Simulation summary

Cl8TiZr in P2, +1.5% biaxial strain in the (001) plane, other dimensions held / r2SCAN+D3(BJ) / nearest-neighbor distance averaged over all atoms 2.327 angstrom / shortest center-to-vertex distance in the Ti coordination polyhedron 2.181 angstrom / distance from Ti to its farthest first-shell neighbor 2.574 angstrom
YBCO (YBa2Cu3O7), +3% uniaxial strain along [100], other dimensions held / r2SCAN / nearest-neighbor distance averaged over all atoms 2.101 angstrom / shortest center-to-vertex distance in the Y coordination polyhedron 2.413 angstrom / distance from Y to its farthest first-shell neighbor 2.413 angstrom
Fe5Ni in Cmmm, +6.75% shear strain between [100] and [010] / PBE / nearest-neighbor distance averaged over all atoms 2.466 angstrom / shortest center-to-vertex distance in the Fe coordination polyhedron 2.462 angstrom / distance from Fe to its farthest first-shell neighbor 2.487 angstrom
Al2As2GaP in P3m1, +2.25% biaxial strain in the (0001) plane, other dimensions held / PBE / nearest-neighbor distance averaged over all atoms 2.461 angstrom / shortest center-to-vertex distance in the As coordination polyhedron 2.498 angstrom / distance from As to its farthest first-shell neighbor 2.508 angstrom